DFT results

a Ga dangling bond (backed by three N) with Ge in place of the Ga near the interface of SiO2 on the polar faces of Al0.25Ga0.75N, 0.5 Å into the Al0.25Ga0.75N from interface 1, the metal face, (0001), of Al0.25Ga0.75N against SiO2 / HISS (remark: one site in one model; one charge is only metastable; the carrier is trapped on other atoms nearby; the same calculation in HSE06 missed its lab check) / E$_{t}$ − E$_{v}$ (-1/-2), Al$_{0.25}$Ga$_{0.75}$N: 4.74 eV
O on N's site with added H near the interface of Si3N4 on the polar faces of Al0.25Ga0.75N, 4.1 Å into the Al0.25Ga0.75N from interface 1, the metal face, (0001), of Al0.25Ga0.75N against Si3N4 / HISS (remark: one site in one model; the passivant doesn't stay bonded at the defect; its depth differs with its charge; the same calculation in HSE06 missed its lab check) / E$_{t}$ − E$_{v}$ (+2/0), Al$_{0.25}$Ga$_{0.75}$N: 2.58 eV
interstitial hydrogen close to the interface between Al$_{2}$O$_{3}$ and Al$_{0.25}$Ga$_{0.75}$N(0001), 4.6 Å into the amorphous Al2O3 from interface 2, the N face, (000-1), of Al0.25Ga0.75N against Al2O3, bonded to 1 O at charge +1, bonded to 1 Al at charge -1 / hybrid DFT (HSE06) (remark: one site in one model; its depth differs with its charge; this method missed its lab check) / E$_{t}$ − E$_{v}$ (+1/-1), Al$_{0.25}$Ga$_{0.75}$N: 3.19 eV / CTL (+1/-1) depth below the Al$_{0.25}$Ga$_{0.75}$N CBM: 0.53 eV / +1/-1 trap level above the valence band edge of amorphous Al$_{2}$O$_{3}$: 3.85 eV / thermodynamic transition level (+1/-1), energy below the conduction band minimum of amorphous Al$_{2}$O$_{3}$: 1.59 eV